First-principles data

At the PET-OMat-S (machine-learned potential) level, Zn2SnGeO6 (R3, #146) (+2.4% equibiaxial strain in (0001)) shows a mean atomic volume of 11.5 Å3/atom.